formula & theory & transition-state Hf–N bond length for the bond being broken [Å] & absolute value of the transition-state imaginary frequency, frozen slab [cm^-1] & q$_{Bader}$(ads) at the TS [e] & change in forward activation energy on including zero-point energy [eV] \\
\hline
scission of surface-bound Hf(NH$_{2}$)Br$_{3}$ into surface-bound HfBr$_{3}$ and NH$_{2}$ on the Hf/N termination of HfN(100) & rev-vdW-DF2 & 3.24 & 130 & -1.11 & -0.02 \\